Computed values

tetragonal copper aluminum disulfide (101) covered by rhombohedral boron subarsenide (01-12) / r²SCAN+rVV10 / work of separation: 1.72 J/m² / shortest distance across: 1.84 Å / interface dipole: -0.147 eV
cubic zirconia(111) covered by tetragonal tin(110) / r²SCAN+rVV10 / shortest distance across: 2.11 Å / interface dipole: 0.165 eV
zinc telluride (001) contacted by palladium silicide / r²SCAN with HSE06 band edges (remark: this method failed a lab check: a barrier's change between two contacts on one III–V crystal; this method failed a lab check: a barrier's change between two nitrides or other such compounds on Si or Ge) / electron barrier: 1.09 eV / hole barrier: 0.865 eV
Zn2SnSiN4 in Pmn21 / HSE06 / calculated least direct gap: 2.56 eV
Cd4OS3 in #31, (110)-oriented surface / r2SCAN / surface energy: 0.5 J/m2
P42/mnm TiO2(100) on P63mc BeO(11-20) / r²SCAN+rVV10 / work of separation: 1.04 J/m² / shortest distance across: 1.58 Å / interface dipole: 0.158 eV
monoclinic tantalum diarsenide (10-1) covered by body-centered tetragonal indium(101), lattice match 2 / r²SCAN+rVV10 / work of separation: 1.18 J/m² / shortest distance across: 2.78 Å / contact potential: -1.12 eV
orthorhombic copper monotelluride (001)/cubic indium phosphide (110) / r²SCAN+rVV10 with HSE06 band edges (remark: this method failed a lab check: a barrier's change between two metals on one substrate) / electron barrier: 0.488 eV / hole barrier: 0.894 eV
P-3m1 Ta2C(0001) on P42/nmc HgI2(001) / r²SCAN+rVV10 with HSE06 band edges (remark: this method failed a lab check: a barrier's change between two metals on one substrate) / electron barrier: 0.106 eV / hole barrier: 1.66 eV
fcc palladium(110)/cubic lanthanum hafnate (110) / r²SCAN+rVV10 with HSE06 band edges (remark: this method failed a lab check: a barrier's change between two metals on one substrate) / electron barrier: 2.83 eV / hole barrier: 3.08 eV
monoclinic alumina(100) covered by trigonal silicon ditelluride (10-10) / r²SCAN+rVV10 / shortest distance across: 3.21 Å / interface dipole: -0.0280 eV
bcc tungsten(100) covered by rock-salt neodymium antimonide (100) / r²SCAN+rVV10 / work of separation: 3.59 J/m² / shortest distance across: 2.89 Å / contact potential: -0.508 eV
Pd(001) on CaF2(110) (fluorite structure) / r²SCAN+rVV10 with HSE06 band edges / electron barrier: 4.84 eV
2H-AgAlO2(11-20) with a hexagonal aluminum nitride (10-10) overlayer / r²SCAN+rVV10 with HSE06 band edges / valence offset (film less substrate): -0.0403 eV / conduction offset (film less substrate): 2.73 eV
cubic NbRuSb(100) with a cubic strontium sulfide (100) overlayer / r²SCAN+rVV10 with HSE06 band edges / valence offset (film less substrate): -2.57 eV / conduction offset (film less substrate): -0.145 eV
Pa-3 PdAs2(110) on Fd-3m C(110) / r²SCAN+rVV10 / shortest distance across: 2.00 Å